Crystal	Functional	GB resistance-area product (RA) [fΩ m²]
Ru (11-24) GB + 2 B (interstitial, sites 1 and 2)	r²SCAN (CP2K, on a learned potential's structure)	0.6478